When Al/Al(111), single adatom at an A-type step with alternating Al and Sb edge atoms is calculated with RPBE (remark: the same calculation in r2SCAN+rVV10 missed its lab check on metal adatoms; the adatom is metastable, as it's lower once it enters or rearranges the surface; the added element's arrangement is assumed), the step-foot adsorption energy, E_ads = E(slab+atom) − E(slab) − E(atom) is -2.830 eV.

When an isolated Cu adatom at the A step of stepped Hf(0001) (square microfacet) is calculated with RPBE (remark: the same calculation in r2SCAN+rVV10 missed its lab check on metal adatoms; the slab's magnetism may be an artefact), the step-foot adsorption energy, E_ads = E(slab+atom) − E(slab) − E(atom) is -3.604 eV.

We ran RPBE on a single W adatom at a close-packed step on the Nb(110) surface (remark: the same calculation in r2SCAN+rVV10 missed its lab check on metal adatoms; the adatom is metastable, as it's lower once it enters or rearranges the surface; the slab's magnetism may be an artefact) and found that its step-foot adsorption energy, E_ads = E(slab+atom) − E(slab) − E(atom) is -6.490 eV.

When a single Ag adatom at a close-packed step of Pt(100) is calculated with RPBE (remark: the same calculation in r2SCAN+rVV10 missed its lab check on metal adatoms), the step-foot adsorption energy, E_ads = E(slab+atom) − E(slab) − E(atom) is -2.491 eV.

When Bi/Ti(0001) (single adatom, B step, triangular microfacet) is calculated with r²SCAN+rVV10 (remark: this method missed its lab check on metal adatoms), the step-foot adsorption energy, E_ads = E(slab+atom) − E(slab) − E(atom) is -4.616 eV.

We ran PBEsol on an isolated Cr adatom at the A step of stepped Au(111) (square microfacet) (remark: the same calculation in r2SCAN+rVV10 missed its lab check on metal adatoms) and found that its step-foot adsorption energy, E_ads = E(slab+atom) − E(slab) − E(atom) is -3.517 eV.

When Rh/Ir(111) (single adatom, B step, triangular microfacet) is calculated with RPBE (remark: the same calculation in r2SCAN+rVV10 missed its lab check on metal adatoms), the step-foot adsorption energy, E_ads = E(slab+atom) − E(slab) − E(atom) is -4.820 eV.

We ran PBEsol on Pt/Pd(111) (single adatom, B step, triangular microfacet) (remark: the same calculation in r2SCAN+rVV10 missed its lab check on metal adatoms; the adatom is metastable, as it's lower once it enters or rearranges the surface; the program warned about an electronic state) and found that its step-foot adsorption energy, E_ads = E(slab+atom) − E(slab) − E(atom) is -5.645 eV.

When a single Mn adatom at an A step (with a square microfacet) of Cu(111) is calculated with RPBE (remark: the same calculation in r2SCAN+rVV10 missed its lab check on metal adatoms), the step-foot adsorption energy, E_ads = E(slab+atom) − E(slab) − E(atom) is -2.607 eV.

When a single Ni adatom at an A step (with a square microfacet) of Mg(0001) is calculated with PBEsol (remark: the same calculation in r2SCAN+rVV10 missed its lab check on metal adatoms; the adatom is metastable, as it's lower once it enters or rearranges the surface), the step-foot adsorption energy, E_ads = E(slab+atom) − E(slab) − E(atom) is -4.678 eV.

When an isolated Au adatom at the A step of stepped Ag(111) (square microfacet) is calculated with PBEsol (remark: the same calculation in r2SCAN+rVV10 missed its lab check on metal adatoms), the step-foot adsorption energy, E_ads = E(slab+atom) − E(slab) − E(atom) is -3.599 eV.

We ran r²SCAN+rVV10 on a single Sb adatom at a close-packed step on the V(110) surface (remark: not checked against measurements) and found that its step-foot adsorption energy, E_ads = E(slab+atom) − E(slab) − E(atom) is -5.174 eV.

When an isolated Rh adatom at the A step of stepped Ni(111) (square microfacet) is calculated with RPBE (remark: the same calculation in r2SCAN+rVV10 missed its lab check on metal adatoms), the step-foot adsorption energy, E_ads = E(slab+atom) − E(slab) − E(atom) is -4.626 eV.

We ran PBEsol on Cu/Zr(0001) (single adatom, B step, triangular microfacet) (remark: the same calculation in r2SCAN+rVV10 missed its lab check on metal adatoms) and found that its step-foot adsorption energy, E_ads = E(slab+atom) − E(slab) − E(atom) is -4.245 eV.

When an isolated Bi adatom at the A step of stepped Os(0001) (square microfacet) is calculated with r²SCAN+rVV10 (remark: this method missed its lab check on metal adatoms), the step-foot adsorption energy, E_ads = E(slab+atom) − E(slab) − E(atom) is -5.378 eV.